Calculated properties

crystal & space group & case & measured & theory & n at 589 nm including e–h interaction \\
\hline
Sc$_2$ZnSnO$_6$ & No. 146 & uniaxially strained by +2% along [0001], zero transverse strain & - & G0W0+BSE & 2.122 \\
YInO$_2$S & No. 99 & - & - & HSE06+BSE & 2.317 \\
Ag$_2$Al$_2$SeS$_3$ & No. 5 & - & - & HSE06+BSE & 2.591 \\
Al$_2$CO (aluminium monoxycarbide) & No. 122 & - & Al2CO (hexagonal, P63mc): refractive index = 2.16 (at 589 nm, along c) & HSE06+BSE & 2.440 \\
Zn$_2$HfSiO$_6$ & No. 146 & - & - & HSE06+BSE & 2.017 \\
BeMg$_3$S$_4$ & No. 215 & - & - & HSE06+BSE & 2.272 \\
ScGa2AlN4 & P3m1 & - & - & HSE06+BSE & 2.456 \\
InAl$_2$BN$_4$ & No. 111 & pressure: 5 GPa & - & HSE06+BSE & 2.413 \\